Computed values

formula & system & method & remark & harmonic frequency [cm⁻¹] \\
\hline
α-cristobalite SiO2(101) with 4.9 single silanols per nm² & loss peak (mostly the Si-O stretch of O bonded to Si and Zn) in the infrared difference spectrum (after less before, reacting groups only, field normal to the surface, 20 cm-1 line width) of the step Zn-O-H* + Hf(NMe2)4 → Zn-O-Hf(NMe2)3* + HNMe2 (earlier: ZnMe2 binds at O-H and loses Me as CH4, then H2O replaces the grafted group's Me with OH, releasing CH4), 1.6 nm² cell & r2SCAN+rVV10 & such values missed their lab check in r2SCAN+rVV10; the product may have lower forms & 1075 \\